First-principles data

According to HSE06, W2ZnLi2N4 [P3m1] has a calculated energy band gap of 0.6 eV.

At the r2SCAN+rVV10 level, GeN2H4 [Pbcn] shows a calculated energy band gap of 1.1 eV.

According to HSE06, WSnO4 [C2/c] has a calculated energy band gap of 3.1 eV. As measured, WSnO4 (β, P213) has an optical gap of 2.91 eV (powder, microcubes).

According to r2SCAN+rVV10, NaScS2O8 [P3] has a calculated energy band gap of 5.1 eV.

According to r2SCAN+rVV10, IrMgAs [Pnma] has a calculated energy band gap of 0.0 eV.

At the r2SCAN level, AgAu2Zn [Fm-3m] shows a calculated energy band gap of 0.0 eV.

According to HSE06, Bi2Se3 [Fddd] has a calculated energy band gap of 1.0 eV. When Bi2Se3 (tetradymite, R-3m) is measured, the band gap is 0.27 eV (298 K).

According to GW (G₀W₀@r2SCAN), Rh2O3 [R-3c] has a calculated energy band gap of 1.6 eV. Experiment gives it a band gap of 1.4 eV (I).

At the HSE06 level, TaSmO4 [P21/c] (remark: 4f levels left out) shows a calculated energy band gap of 5.3 eV. As measured, TaSmO4 (monoclinic) has an optical gap of 3.68 eV (diffuse reflectance).

According to HSE06, TiBeO3 [Amm2] has a calculated energy band gap of 4.3 eV.

At the HSE06 level, RhAuRb2F6 [Fm-3m] shows a calculated energy band gap of 2.5 eV.

According to HSE06, ScF3 [P-3c1] has a calculated energy band gap of 7.6 eV.

At the r2SCAN+rVV10 level, PtRbBr3 [C2/m] shows a calculated energy band gap of 1.8 eV.

At the r2SCAN+rVV10 level, SnMgLi2Te4 [P2/m] shows a calculated energy band gap of 0.0 eV.

At the HSE06 level, Ba2PbTiO6 [R-3m] shows a calculated energy band gap of 2.4 eV.

According to r2SCAN, TiPdCa2O6 [R3] has a calculated energy band gap of 2.1 eV.